{"formula": "HfSe2/PtSe2 heterobilayer", "xc": "r²SCAN+rVV10 with HSE06 band edges", "remark": "this method failed a lab check: barrier for holes", "ΔEv (PtSe2 relative to HfSe2) [eV]": 0.0129}
{"formula": "SrIn2P2(0001) [P63/mmc]/HfSe3(001) [P21/m]", "xc": "r²SCAN+rVV10", "interfacial work of separation [J/m²]": 0.947, "d_min (film–substrate) [Å]": 2.65, "dipole potential step across the interface [eV]": -1.37}
{"formula": "orthorhombic Ti4N", "sg": "Cmmm, #65", "xc": "r²SCAN", "density [g cm⁻³]": 4.68, "energy relative to competing phases [meV atom⁻¹]": 32, "cohesive energy [eV/atom]": 5.55, "electronic density of states at the Fermi level N(EF) [per eV per atom]": 0.51}
{"formula": "ZnSe/GaP0.625Sb0.375 on Ge(110)", "xc": "HSE06 + SOC", "ΔEv (ZnSe relative to GaP0.625Sb0.375) [eV]": -1.20, "theoretical bandgap of ZnSe [eV]": 2.32}
{"formula": "Cu(111) [Fm-3m]/TaN(100) [Fm-3m], lattice match 2", "xc": "r²SCAN+rVV10", "interfacial work of separation [J/m²]": 2.34, "d_min (film–substrate) [Å]": 2.59, "work function of Cu minus that of TaN [eV]": 1.88}
{"formula": "Fm-3m BaSe(100) on P-4m2 AlGaAs2(112) [zincblende (110)]", "xc": "r²SCAN+rVV10", "interfacial work of separation [J/m²]": 0.417, "d_min (film–substrate) [Å]": 2.51, "dipole potential step across the interface [eV]": -1.56}
{"formula": "Zr(10-11) [P63/mmc] on SrZrO3(110) [Pm-3m]", "xc": "r²SCAN+rVV10 with HSE06 band edges", "remark": "this method failed a lab check: a barrier's change between two metals on one substrate", "electron Schottky barrier [eV]": 0.395, "hole Schottky barrier [eV]": 4.45}
{"formula": "I4/mmm TiAl3(001) on I-4 ZnGa2Se4(100)", "xc": "r²SCAN+rVV10", "remark": "this method failed a lab check: work of separation", "interfacial work of separation [J/m²]": 1.59}
{"formula": "Ir(110) [Fm-3m]/La2Hf2O7(110) [Fd-3m]", "xc": "r²SCAN+rVV10", "remark": "this method failed a lab check: work of separation", "interfacial work of separation [J/m²]": 1.49}
{"formula": "HfB2(10-11) [P6/mmm]/AcOBr(001) [P4/nmm]", "xc": "r²SCAN+rVV10", "remark": "this method failed a lab check: work of separation", "interfacial work of separation [J/m²]": 0.386}
{"formula": "Si0.09375Ge0.90625/ZnS0.6875Se0.125Te0.1875 on GaAs(110)", "xc": "HSE06 + SOC", "remark": "this method failed a lab check: barrier for electrons", "ΔEc (ZnS0.6875Se0.125Te0.1875 relative to Si0.09375Ge0.90625) [eV]": 0.0540}
{"formula": "Fm-3m Al(111) on P3121 AlPO4(0001)", "xc": "r²SCAN+rVV10 with HSE06 band edges", "remark": "this method failed a lab check: a barrier's change between two metals on one substrate", "electron Schottky barrier [eV]": 3.28, "hole Schottky barrier [eV]": 4.56}
{"formula": "triclinic Ni3ZnSi2", "sg": "P1, #1", "xc": "r²SCAN", "volume [Å³/atom]": 11}
{"formula": "Pnma LaAsTe(100) on I-42d CuGaSe2(110)", "xc": "r²SCAN+rVV10", "interfacial work of separation [J/m²]": 0.666, "d_min (film–substrate) [Å]": 2.43, "dipole potential step across the interface [eV]": -1.93}
{"formula": "Al(111) contact to Sb2Te3 monolayer", "xc": "r²SCAN+rVV10", "rigid work of separation [J/m²]": 0.595, "interfacial spacing [Å]": 2.78, "contact work function [eV]": 4.07, "vacuum level (VL) shift due to the added sheet [eV]": 0.213}
{"formula": "P4/mmm MnPt(110) on F-43m ZnS(110)", "xc": "r²SCAN+rVV10", "d_min (film–substrate) [Å]": 2.35, "dipole potential step across the interface [eV]": -0.0386}